First-principles data

At the r2SCAN+rVV10 shifted to the HSE06 gap level, K3PuBr7 [Cm, No. 8] shows a long-wavelength index of refraction of 1.94, an electronic dielectric constant of 3.75, a Δn (long-wavelength limit) of 0.176, a Δn at 589 nm of 1.297, a direct absorption onset at α = 1 μm⁻¹ of 1.21 eV and a computed energy difference ΔE (absorption onset minus band gap) of 0.10 eV.
At the r2SCAN+rVV10 level, C18H28N2O2 [P-1, No. 2] shows a carbon 2p occupation number per atom of 2.9, a C 2p-band center vs. VBM (occupied states) of -5.51 eV, a hydrogen 1s occupation number per atom of 0.7, a H 1s-band center vs. VBM (occupied states) of -5.83 eV, an oxygen 2p occupation number per atom of 4.7 and an O 2p-band center vs. VBM (occupied states) of -5.07 eV.
At the r2SCAN+U+rVV10 level, Fr2VBr6 [I4/mmm, No. 139] shows a depth of the other spin channel's band edge below the valence band maximum of 0.01 eV and an opposite-spin conduction band edge above the CBM of 0.95 eV.
According to r²SCAN, Nb2Ru3Pt3 [Pmmm, No. 47] has a bare conduction-electron plasma energy Ep of 5.03 eV, a smallest principal Drude plasma energy ħω_p of 4.14 eV, a first (lowest) plasmon energy of 13.03 eV, a solar absorptance of an opaque sample of 36 %, a luminous transmittance T_lum for a 10 nm thin film of 8 % and an energy width ΔE of the hyperbolic window of 0.00 eV.
According to r2SCAN+rVV10, Bi3AuSe2 [P-3m1, No. 164] has an interband ε2 at 3 eV of 13 and an interband ε2 at 5 eV of 3.7.
At the r2SCAN shifted to the HSE06 gap level, Sr3CoN3 [P63/m, No. 176] shows a refractive index at 589 nm (E ⊥ c) of 3.02 and a real part of the refractive index for E ∥ c at 589 nm of 2.51.
At the r²SCAN level, SrCaLa2Co [P4/mmm, No. 123] shows a first-neighbor distance r(La–Co) of 2.69 Å, a first-neighbor distance r(Sr–Co) of 3.13 Å and a first-neighbor distance r(Sr–Ca) of 3.81 Å.
At the r²SCAN level, Cu2(SO4)3 [C2/c, No. 15] shows a CB effective mass me* at 9° from the a* direction of 1.1 mₑ and a me* along b of 9.0 mₑ.